crystal  system  theory  remark  E$_B$(Ga 2p, with defect) − E$_B$(Ga 2p, same atom without defect) [eV]
SiO$_2$ on the polar planes of GaN  Ga atom (bonded to 2 N at 2.18 to 2.21 Å with an angle of 94°; 2.6 Å from the defect's centre; 0.2 Å into the GaN from the interface at the Ga face (0001) of GaN) at an N vacancy with added O (charge -1; 1.4 Å into the GaN from the interface at the Ga face (0001) of GaN) in a stack  r²SCAN ΔSCF on HSE06 geometries  atoms' shifts narrowly missed their lab check; one small model of the interface  -1.83